First-principles data

formula, symmetry, functional, formation energy [eV/atom], experiment
La1 Pd2 Tl1, Fm-3m, r2SCAN, -0.62, -
FrGaF4, P-62m, r2SCAN, -2.99, -
Ba2BiAlO6, Fm-3m, r2SCAN+rVV10, -2.54, -
TlAlF4, P4/mmm, r2SCAN, -3.26, -
La1 Rh1, P6_3/mmc, PBE, -0.74, "La1 Rh1 (Cmcm): formation enthalpy = -113 kJ/mol (298 K, high temperature calorimetry)"
Ge2 Ni3 Zn2, R-3m, r2SCAN, -0.21, -
Br1 Se1 Tl3, Cmcm, r2SCAN+rVV10, -0.54, -
Ni1 O4 Pd1, P2/m, r2SCAN+rVV10, -0.68, -
O6 Rb1 Ta2 Tl1, Imma, r2SCAN, -2.66, -
Ir1 Pd2 Zn3, Cmmm, r2SCAN, -0.50, -
HoSe3, Cmcm, vdW-DF-cx, -1.27, -
Cd1 H6 I2 P2, C2/m, r2SCAN+rVV10, -0.24, -